Simulation summary

1. film of cubic CdS(110) on RuSe₂(100), fit 2: r2SCAN+rVV10 interface separation energy 0.802 J m-2, shortest nearest-neighbour distance across the interface 2.52 angstrom, interface dipole (ID) 0.387 eV
2. film of PrH₂(110) on AlN(112̄0), fit 2: r2SCAN+rVV10 (remark: this method failed a lab check: work of separation) interface separation energy 1.51 J m-2
3. Amm2 BaTiO3(100) on Fm-3m RbI(100): r2SCAN+rVV10 interface separation energy 0.392 J m-2, shortest nearest-neighbour distance across the interface 2.94 angstrom, interface dipole (ID) 0.196 eV
4. P21/c ZrO2(110) on I41/amd HfSiO4(110): r2SCAN+rVV10 interface separation energy 1.27 J m-2, shortest nearest-neighbour distance across the interface 1.98 angstrom, interface dipole (ID) -1.61 eV
5. film of SrO(100) on TaON(100): r2SCAN+rVV10 interface separation energy 1.03 J m-2, shortest nearest-neighbour distance across the interface 2.51 angstrom, interface dipole (ID) -1.69 eV
6. film of InP(100) on PbZrO₃(001): r2SCAN+rVV10 interface separation energy 1.17 J m-2, shortest nearest-neighbour distance across the interface 2.11 angstrom, interface dipole (ID) 0.409 eV
7. film of ε-GaSe(0001) on MgSe₂(100): r2SCAN+rVV10 interface separation energy 0.222 J m-2, shortest nearest-neighbour distance across the interface 3.34 angstrom, interface dipole (ID) -0.117 eV
8. film of cubic ZnS(110) on orthorhombic CaSnO₃(100), fit 2: r2SCAN+rVV10 interface separation energy 1.24 J m-2, shortest nearest-neighbour distance across the interface 2.01 angstrom, interface dipole (ID) 0.823 eV